First-principles data

product complex of the gas-phase silylation Hf(N(CH3)2)3Cp + SiH4 → Hf(N(CH3)2)2(SiH3)Cp + HN(CH3)2, singlet | ωB97X-D3(BJ) | H-N distance (bond that the reaction forms) 1.02 Å | H-N Mayer bond order (bond that the reaction forms) 0.93
wurtzite aluminium nitride, complex of a Sc substitutional on Al and a C substitutional on N, charge 0, spin 1/2, about C3v symmetry, nucleus: N with 4 Al at 1.88 to 1.90 Å, 3.16 Å from the atom with the most spin, mean of 6 alike | HSE06 | isotropic ¹⁴N hyperfine coupling a -0.42 MHz | axial ¹⁴N hyperfine coupling b (A∥ = a + 2b) 0.11 MHz | quadrupole coupling eQVzz/h of ¹⁴N -0.27 MHz | field-gradient asymmetry η 0.46 | net spin on the atom (in its Voronoi cell) 0.000 electrons
amorphous In-Ga-O with In:Ga = 1:2, O atom (bonded to 1 In and 2 Ga; 3.84 Å from the defect) at an O vacancy holding two H (charge +2; as one H on metal and a hydroxyl; the missing O was bonded to 2 Ga; nearest metals Ga at 1.8 Å, Ga at 2.0 Å, Ga at 2.7 Å, In at 3.3 Å and In at 3.5 Å) | r2SCAN (remark: not checked against measurements; a learned potential made the glass; without the cell's charged background, about 0.2 eV higher per unit of positive charge; with the core hole its sign may differ) | initial-state O 1s binding-energy shift (relative to its element's mean in the defect-free film) -0.17 eV | initial-state O 1s binding-energy shift (relative to the same atom without the defect) 0.03 eV
Pt(111), with a quarter layer of O in fcc hollows (2×2), surface Pt atom (bonded to O and 9 Pt, and to Ru of the adsorbate; 1.1 Å below the adsorbate-free surface's top heavy atom) beside the adsorbed product of the step Ru(dmbd)(CO)3 → C9H9O3Ru* + H* (Ru(dmbd)(CO)3 dissociates at a C-H bond of one of the diene's methyls; dmbd = 2,3-dimethylbutadiene), coverage 0.94 per nm² | r2SCAN+rVV10 (remark: the program warned about the relaxation's electronic state; the product may have lower forms) | bond length Pt-O 2.03 Å | shortest bond length Pt-Pt 2.69 Å | longest bond length Pt-Pt 3.01 Å | bond length Pt-Ru (to the adsorbate) 2.86 Å
clean surface of HfO2 in the amorphous phase, surface O atom (bonded to H and 2 Hf; donating an H bond to O; 0.2 Å above the adsorbate-free surface's top heavy atom) beside reacted acetylacetone (enol) (split into C5H7O2 (on Hf) and H (on O)), coverage 0.84 per nm² | r2SCAN+rVV10 (remark: one small patch, and a learned potential made the glass; other products may be lower) | bond length O-H 0.97 Å | shortest bond length O-Hf 2.13 Å | longest bond length O-Hf 2.18 Å | hydrogen-bond length from H to its acceptor (donated to O) 1.85 Å
amorphous SiO2 with 4.1 OH per nm², band of the O-H stretch of OH bonded to Si (2 modes per cell) at the reacting site before the step O-H* + SiMe3(NEt2) → O-SiMe2(NEt2)* + CH4, 1.5 nm² cell | PBEsol (remark: one small patch, and a learned potential made the glass) | mean length of the stretching bonds 0.970 Å
the aqueous cleavage of the Ga-Sb bond of Ga(OH)2(H2O)-SbH2 (a cluster model of GaSb) by HBr, 3 further explicit waters, etchant at 1 mol/L, its parts already together, a path on which the metal first binds the new group | ωB97M-V/SMD//B3LYP-D4 (remark: this method missed its lab check; includes the metal's uptake of water; the metal may hold too few waters) | Gibbs energy of the product complex relative to the separated reactants (25 °C) -22.8 kJ/mol
CuI (space group F-43m), in tension along [110], other stresses relaxed | PBEsol | true tensile stress (at 15% tensile strain) 5.27 GPa
Nb (columbium) (space group Im-3m, #229), freestanding 1.17 nm (110) film, 5 atomic layers, with 6.4 N atoms/nm² adsorbed in an ordered layer on the top face, 300 K, current along [001] | PBEsol on rescaled r2SCAN geometries (remark: not checked against measurements; functionals differ widely on its moments) | ballistic conductance per width 19.8 G₀/nm | ballistic conductance per cross-sectional area 1.32 ×10¹⁵ S/m² | ratio to the bulk's ballistic conductance per area 0.670 | ratio to the bulk's conductivity (at the same constant relaxation time) 0.520 | ratio to the clean film's ballistic conductance (along the same crystal direction) 0.796
interstitial H near the interface of amorphous Al2O3 on monolayer MoS2, 0.4 Å into the amorphous Al2O3 from interface 1, bonded to 1 O at charge +1, bonded to 1 S at charge -1 | HSE06+D3(BJ) (remark: one site in one model; one charge is only metastable; this method missed its lab check; includes rebonding) | mass-weighted displacement ΔQ between the charge states (+1/-1) 7.7 amu^½ Å
abstraction reaction Cl + Co(acac)2 → HCl + Co(CH3C(O)CHC(CH2)O)(acac) (gas phase), acac: acetylacetonate | ωB97X-D3(BJ) | C-H distance (reacting bond in the first reactant) 1.10 Å | C-H Mayer bond order (reacting bond in the first reactant) 0.95 | Hirshfeld charge on the Co in the first reactant 0.43 e | Hirshfeld charge on the C at the reaction site in the first reactant -0.12 e
aqueous Si–N hydrolysis (cluster: Si(CH3)(NH2)2-NHSiH3, model for: SiCN, reagent: H2O, assisting species: NH3), 3 further explicit waters, etchant at 1 mol/L, associative path | ωB97M-V/SMD//B3LYP-D4 (remark: this method missed its lab check; ωB97M-V's Si-N barriers are far below those from measured etch rates) | gas-phase electronic part of the Gibbs energy barrier at 25 °C -4.3 kJ/mol | continuum solvation part of the Gibbs energy barrier at 25 °C 2.8 kJ/mol | zero-point part of the Gibbs energy barrier at 25 °C 19.0 kJ/mol | thermal enthalpy part of the Gibbs energy barrier at 25 °C -7.2 kJ/mol | entropic (-TΔS) part of the Gibbs energy barrier at 25 °C 70.2 kJ/mol